DFT results

formula, symmetry, system, functional, remark, ¹⁷O principal hyperfine coupling constant (smallest in magnitude) [MHz], intermediate-magnitude principal value of the ¹⁷O hyperfine tensor [MHz], principal component of A(¹⁷O) with the largest absolute value [MHz], core-polarisation term of the isotropic ¹⁷O HFCC [MHz]
α-quartz SiO2, -, "C-on-O substitution next to a Zr-on-Si substitution, charge +1, spin 1/2, about C1 symmetry, nucleus: O with 1 Si at 1.61 Å and 1 Zr at 1.93 Å, 2.8 Å from the atom with the most spin", HSE06, "a lower, rearranged state exists", -2.81, -3.47, -18.0, 3.85
ferroelectric orthorhombic HfO2, -, "Sr-on-Hf substitution next to a Sr-on-Hf substitution, charge -1, spin 1/2, about C1 symmetry, nucleus: O with 1 O at 1.46 Å, 2 Hf at 2.08 to 2.56 Å and 2 Sr at 2.38 to 2.51 Å, part of the defect, 3.41 Å from the atom with the most spin", HSE06, the electron may be partly the host's own, -0.25, 0.27, 0.35, 0.00
HfZrO4, Pc, "Cr on Hf's site, polar orthorhombic phase, Hf and Zr in alternate (001) planes, charge 0, spin 1, about C1 symmetry, nucleus: O with 1 Cr at 1.79 Å, 1 Hf at 2.32 Å and 1 Zr at 2.32 Å, 1.79 Å from the atom with the most spin", HSE06, -, 7.20, -10.4, 19.0, -4.93
theta-Al2O3, -, "Ga-on-Al substitution next to an Al vacancy, charge -2, spin 1/2, on the Al site with 4 O at a mean 1.77 Å and the Al site with 4 O at a mean 1.77 Å, about C1 symmetry, nucleus: O with 2 Al at 1.89 to 1.90 Å, with the most spin", HSE06, -, 85.1, 86.2, -315, 112
m-ZrO2, -, "Ir-on-Zr substitution, charge -2, spin 1/2, about C1 symmetry, nucleus: O with 1 Ir at 1.93 Å and 2 Zr at 2.03 to 2.14 Å, 1.93 Å from the atom with the most spin", HSE06, this charge is never the stable one, 10.5, 12.9, -34.8, 11.5
zircon-type HfSiO4, -, "B-on-Si substitution next to a N-on-O substitution, charge +3, spin 1/2, about C1 symmetry, nucleus: O with 1 Si at 1.63 Å and 2 Hf at 2.10 to 2.39 Å, 2.81 Å from the atom with the most spin", HSE06, -, -3.23, -3.27, -10.4, 1.66
wurtzite ZnO, -, "N-on-O substitution next to a Na-on-Zn substitution, charge +2, spin 1, about C1 symmetry, nucleus: O with 1 N at 1.25 Å, 1 Zn at 2.11 Å and 1 Na at 2.21 Å, 1.25 Å from the atom with the most spin", HSE06, -, 28.4, -44.1, -68.3, 45.7